| Formula | Symmetry | Method | Average interlayer spacing [Å] |
|---|---|---|---|
| Zr3TaTe8 | P2/m, No. 10 | PBE+D3(BJ) | 6.528 |
| WMoS2Te2 | Cm, No. 8 | r2SCAN+D3(BJ) | 6.528 |